DFT results

Crystal; Symmetry; Case; Method; Result
La₂CuGa; Amm2, No. 38; -; DFT-r2SCAN; "modulus of rigidity (G) 19 GPa; tensile modulus 50 GPa"
WRu₂; P2₁/m, No. 11; -; r²SCAN+rVV10; average volume per atom 14 Å3/atom
Sc3SbSe2; C2/c; (131) surface; DFT-r2SCAN; surface formation energy 0.5 J/m2
CaAuIn₂; Cmcm, No. 63; -; optB86b-vdW; formation energy per atom -0.6 eV per atom
Cs₂Pd₃Bi₂; C2/m, No. 12; -; r²SCAN+rVV10; "plasma energy along the a direction 2.59 eV; ωp,b 4.31 eV; c-axis plasma frequency 1.95 eV; largest plasma energy ħω_p along any direction 4.31 eV"
In₃Se₂S₂; C2/m, No. 12; -; r²SCAN+rVV10; "mass density 5.33 g/cc; energy above the lowest-energy combination of other phases 66 meV atom⁻¹; cohesive energy Ec 3.43 eV per atom"
Cu₂HgGeTe₃S; Cm, No. 8; temperature: 300; Boltzmann equation in the hybrid HSE06; "phonon ⟨Γ/ω⟩ at 300 K (HSE06, BTE) 3.11 %; ratio of coherences' conductivity κC to total lattice thermal conductivity at 300 K (Boltzmann equation, HSE06) 5.12 %"
CsNa₂BN₂; I4/mmm, No. 139; gap: own, wavelength: 450, height: 90; MPB, on r²SCAN; minimum pitch between two waveguides at 450 nm 737 nm